DFT results

| Formula | System | Theory | Remark | Interface hydroxylation energy vs. O2 and H2 at 0 K, without corrections [eV per OH added] |
|---|---|---|---|---|
| MFM capacitor at 0 V (ferroelectric: Pca21 Hf0.5Zr0.5O2 (001), both electrodes: Si-terminated CoSi2 (001)) | 8 cation planes thick, ordered alloy, fluorite-type CoSi2 strained to fit the film, abrupt single-domain model, polarization counted from cubic fluorite, with 1/2 O added and 1/2 H added for each outermost cation at its top interface, polarized toward the top interface | PBEsol with a finer k-mesh on r2SCAN+rVV10 geometries | not checked against measurements; the electrode is strained by up to 5.1%; an electrode reconstructed; includes any change in the interface's reconstruction | -3.85 |
| polar Pca2_1 ZrO2(111) slab between the (0001) faces of two ruthenium electrodes shorted together | 6 cation planes thick, hcp Ru strained to fit the film, abrupt single-domain model, polarization counted from cubic fluorite, with 1/2 O added and 1/2 H added for each outermost cation at its top interface, polarized toward the top interface | LDA on r2SCAN+rVV10 geometries | not checked against measurements; includes any change in the interface's reconstruction | -3.88 |
| a shorted capacitor of polar (Pca21) HfO2 (111) between Ru(0001) electrodes | 6 cation planes thick, hcp Ru strained to fit the film, abrupt single-domain model, polarization counted from cubic fluorite, with 1/2 O added and 1/2 H added for each outermost cation at its top interface, polarized away from the top interface | RPBE on r2SCAN+rVV10 geometries | not checked against measurements; includes any change in the interface's reconstruction | -2.14 |